Calculated properties

At the r2SCAN level, the (110) surface plane of AgHfSbSe4 (P4122) shows a surface energy σ of 0.33 J m-2.